1. Bi4Ag3ScBa2 (space group P-4m2): r2SCAN+rVV10 ΔH_f -0.57 eV per atom